r2SCAN predicts that Sn2SSe2Te(1 1 0) (Imm2, No. 44) (slab thickness = 10.9 Å) has a density of states within about 0.2 eV of the Fermi level of 0.272 states/eV per atom.
vdW-DF-cx predicts that the (010) surface of TaMoSi (Ima2) (6.0 Å film) has a density of states within about 0.2 eV of the Fermi level of 0.763 states/eV per atom.
r2SCAN predicts that Ti3Cu2Al4 (C2/m) has a density of states within about 0.2 eV of the Fermi level of 0.550 states/eV per atom.
HSE06+D3(BJ) predicts that a sheet of HfZrTiTe6 (Cm) (1 layer) has a density of states within about 0.2 eV of the Fermi level of 0.153 states/eV per atom.
r²SCAN+D3(BJ) gives TiVGe(0 0 1) (P4/nmm, No. 129) (slab thickness = 7.0 Å) a density of states within about 0.2 eV of the Fermi level of 0.819 states/eV per atom, a spin polarisation near the Fermi level of 51.02 % and a largest spin moment on one atom of 0.915 μB.
r2SCAN predicts that Mg5Rh6Sn(0 1 0) (Cmmm, No. 65) (slab thickness = 13.1 Å) (remark: doubtful) has a density of states within about 0.2 eV of the Fermi level of 0.492 states/eV per atom.
PBEsol predicts that CrPd5Au6(0 0 1) (Immm, No. 71) (slab thickness = 17.9 Å) (remark: not the ground state) has a density of states within about 0.2 eV of the Fermi level of 0.757 states/eV per atom, a spin polarisation near the Fermi level of 38.40 % and a largest spin moment on one atom of 3.423 μB.
PBEsol gives RhPd (P3m1) a density of states within about 0.2 eV of the Fermi level of 1.708 states/eV per atom and a mean Fermi velocity of 2.780 10⁵ m/s.